[LAK on r2SCAN geometries] amorphous In-Ga oxide (In:Ga = 2:1), metal atom (of those within 4 Å) whose 1s level changes most at interstitial H (charge +1) (remark: such values missed their lab check; a learned potential made the glass; some sites include a lasting rearrangement of the glass): mean magnitude of the ⁷¹Ga quadrupole coupling constant C_Q over the 3 sites bonded to 6 O = 24.6 MHz
[r2SCAN on HSE06 geometries] baddeleyite-type hafnia, niobium–yttrium defect pair (Nb_Hf–Y_Hf), charge +1, spin 1/2, about C1 symmetry, nucleus: Hf with 7 O at 2.03 to 2.29 Å, 2.14 Å from the atom with the most spin (remark: the isotropic part lacks core polarization): A_iso(¹⁷⁷Hf) = -16.7 MHz, ¹⁷⁷Hf anisotropic hyperfine parameter b (A∥ = a + 2b) = -0.68 MHz
[r2SCAN-D4/SMD//B3LYP-D4] Si–O bond scission in Si(CH3)2(OH)–OSi(OH)3 (low-k SiCOH cluster model) by HF together with H3O⁺ in water, adduct-free direct pathway, 1 M etchant as a preformed complex, 3 added explicit waters (remark: this method missed its lab check): log10(k_Eyring/s⁻¹) per bond at 25 °C with 1 mol/L pre-associated etchant = 0.3
[DFT-HSE06] silicon, gold–gallium defect pair (Au_Si–Ga_Si), charge -1, spin 1/2, about Cs symmetry, nucleus: Si with 3 Si at 2.32 to 2.37 Å and 1 Au at 2.39 Å, with the most spin, mean of 2 alike (remark: the isotropic part lacks core polarization): smallest-magnitude principal value of the ²⁹Si hyperfine tensor = -84.5 MHz, intermediate-magnitude principal value of the ²⁹Si hyperfine tensor = -85.9 MHz, silicon-29 hyperfine interaction along the principal axis of strongest coupling = -154 MHz